| formula | space group | system | measured | method | remark | result |
|---|---|---|---|---|---|---|
| ZB GaAs | - | (1 1 0)-oriented surface, t_film = 10.0 Å | surface energy 0.86 J/m² (zinc-blende, (110) face) | PBEsol | - | surface energy γ 0.69 J m-2 |
| titanium cobalt nickel silicide (TiCoNiSi6) | No. 8 | Mn_Ni center, 1 out of 4 | - | SevenNet-l3i5 (machine-learned potential) | - | substitution energy E_sub 0.19 eV |
| Al3Co intermetallic | No. 221 | (1 1 1)-oriented surface, t_film = 6.5 Å | - | PBE | - | vacuum work function 4.36 eV |
| indium gallium aluminum phosphide (InGaAlP3) | No. 156 | - | - | PBEsol | - | hole effective mass (harmonic mean over directions) 0.220 m_0 |
| wurtzite ZnS | - | - | ZnS (sphalerite, F-43m): formation enthalpy -206 kJ/mol (298 K) | LDA | doubtful: it includes the strain energy of another functional's geometry | ΔHf -0.90 eV atom⁻¹ |
| TiMo5 intermetallic | No. 10 | - | - | PBEsol | - | a 2.735 Å; b-axis lattice constant 4.410 Å; unit-cell parameter c 7.616 Å; volumetric mass density 9.539 g/cc; average distance from each atom to its closest neighbor 2.683 Å; ∠(a, c) of the conventional cell 90.39 ° |
| gallium aluminum carbide (Ga2Al2C3) | No. 166 | (11-20)-oriented surface, t_film = 5.0 Å | - | PET-MAD-S 1.6 (machine-learned potential) | - | surface energy γ 1.90 J m-2 |
| cadmium mercury telluride (CdHgTe2) | No. 156 | (11-20)-oriented surface, t_film = 9.2 Å | - | PBEsol | - | calculated band gap Eg 1.17 eV |